{"compound": "SiH(NMe2)3 adsorbed on a free monolayer of MoS2", "system": "molecularly adsorbed at 0.72 per nm²", "method": "r2SCAN+rVV10", "net QTAIM charge of the adsorbate [e]": 0.02, "vacuum level shift upon adsorption [eV]": -0.33}
{"compound": "SiCl4 on α-cristobalite SiO2(101) with 4.9 Cl/nm²", "system": "molecularly adsorbed at 0.61 per nm²", "method": "r2SCAN+rVV10", "net QTAIM charge of the adsorbate [e]": 0.00, "vacuum level shift upon adsorption [eV]": -0.01}
{"compound": "Hf(NMe2)4 adsorbed on bare cubic TaN(100), distorted", "system": "molecularly adsorbed at 0.65 per nm²", "method": "r2SCAN+rVV10", "remark": "the thin slab distorts; the surface is metastable, as it has a lower form", "net QTAIM charge of the adsorbate [e]": -0.19, "adsorbate-induced work-function shift, Δφ [eV]": -0.89}
{"compound": "CH2NH2 adsorbate on the Si termination of HfSi(210) (axis convention b < c < a)", "method": "rev-vdW-DF2", "net atoms-in-molecules (AIM) charge of the adsorbate [e]": -0.42, "change in work function due to adsorption of one adsorbate per 1.07 nm² [eV]": -0.72, "highest harmonic vibrational frequency of the adsorbate [1/cm]": 3473}
{"compound": "Cp adsorbed on Si/Ti-terminated C54-TiSi2(131) (axes a < b < c)", "method": "rev-vdW-DF2", "net atoms-in-molecules (AIM) charge of the adsorbate [e]": -0.48, "change in work function due to adsorption of one adsorbate per 1.11 nm² [eV]": -0.14, "highest harmonic vibrational frequency of the adsorbate [1/cm]": 3150}
{"compound": "RuO on Ru(0001) with 23.6 preadsorbed B atoms per nm²", "system": "periodic surface cell of 1.02 square nanometres", "method": "rev-vdW-DF2", "remark": "the surface itself rearranges; the layer has a lower arrangement that the search missed; the search may have missed a lower arrangement of the layer", "net atoms-in-molecules (AIM) charge of the adsorbate [e]": -1.23, "ΔWF on adsorption [eV]": -0.09, "highest harmonic vibrational frequency of the adsorbate [1/cm]": 981}
{"compound": "SiH3SiH on the mixed cobalt/silicon-terminated CoSi2 (110) surface", "method": "rev-vdW-DF2", "remark": "some starts fell apart, so it may be short-lived", "net atoms-in-molecules (AIM) charge of the adsorbate [e]": 0.07, "change in work function due to adsorption of one adsorbate per 1.21 nm² [eV]": -0.04, "highest harmonic vibrational frequency of the adsorbate [1/cm]": 2078}
{"compound": "cyclo[C(CCH)CHCHCHCH] adsorbed on Al/Co-terminated CoAl(110)", "method": "rev-vdW-DF2", "net atoms-in-molecules (AIM) charge of the adsorbate [e]": -1.89, "change in work function due to adsorption of one adsorbate per 0.91 nm² [eV]": -0.78, "highest harmonic vibrational frequency of the adsorbate [1/cm]": 3083}
{"compound": "C2/Cu(111)", "method": "rev-vdW-DF2", "net atoms-in-molecules (AIM) charge of the adsorbate [e]": -0.94, "change in work function due to adsorption of one adsorbate per 0.9 nm² [eV]": 0.27, "highest harmonic vibrational frequency of the adsorbate [1/cm]": 1621}
{"compound": "SF6 adsorbed on fluorinated β-Ga2O3(010) with 2.9 terminal and 8.7 bridging F per nm²", "system": "molecularly adsorbed at 0.73 per nm²", "method": "r2SCAN+rVV10", "remark": "the surface is metastable, as it has a lower form", "net QTAIM charge of the adsorbate [e]": 0.00, "vacuum level shift upon adsorption [eV]": -0.31}
{"compound": "AlFI on the mixed aluminum/iridium-terminated IrAl (110) surface", "method": "rev-vdW-DF2", "remark": "some starts fell apart, so it may be short-lived", "net atoms-in-molecules (AIM) charge of the adsorbate [e]": 0.71, "change in work function due to adsorption of one adsorbate per 1.02 nm² [eV]": 0.08, "highest harmonic vibrational frequency of the adsorbate [1/cm]": 826}
{"compound": "InCl3 adsorbed on bare Rh(111)", "system": "coverage 1.01 per nm², intact", "method": "r2SCAN+rVV10", "remark": "at best metastable, as a reacted form is lower in r2SCAN+rVV10", "net QTAIM charge of the adsorbate [e]": -0.42, "adsorbate-induced work-function shift, Δφ [eV]": 0.05}
{"compound": "AlCl4 adsorbed on Al-terminated γ-TiAl(110)", "method": "rev-vdW-DF2", "net atoms-in-molecules (AIM) charge of the adsorbate [e]": -2.06, "change in work function due to adsorption of one adsorbate per 1.37 nm² [eV]": 0.58, "highest harmonic vibrational frequency of the adsorbate [1/cm]": 297}
{"compound": "CHCCC/Mo(110)", "method": "rev-vdW-DF2", "net atoms-in-molecules (AIM) charge of the adsorbate [e]": -2.11, "change in work function due to adsorption of one adsorbate per 1.12 nm² [eV]": -0.07, "highest harmonic vibrational frequency of the adsorbate [1/cm]": 2950}
{"compound": "Mo(HN(CH3)2)N adsorbed on Mo/N-terminated β-Mo2N(001)", "method": "rev-vdW-DF2", "remark": "the program warned about an electronic state", "net atoms-in-molecules (AIM) charge of the adsorbate [e]": -0.30, "change in work function due to adsorption of one adsorbate per 1.08 nm² [eV]": -1.16, "highest harmonic vibrational frequency of the adsorbate [1/cm]": 3329}
{"compound": "WCp2 adsorbed on W(110)", "method": "rev-vdW-DF2", "net atoms-in-molecules (AIM) charge of the adsorbate [e]": -1.22, "change in work function due to adsorption of one adsorbate per 1.78 nm² [eV]": -0.98, "highest harmonic vibrational frequency of the adsorbate [1/cm]": 3149}